DFT results

PBE gives WHf4Si5 [R-3m, #166] (at 12 GPa) an average DOS within approximately ±0.2 eV of the Fermi level of 0.310 states/eV per atom.
PBEsol predicts that GeSiCSn [Pmm2, #25] has an average DOS within approximately ±0.2 eV of the Fermi level of 0.264 states/eV per atom and a Fermi velocity averaged over the Fermi surface of 8.368 10⁵ m/s.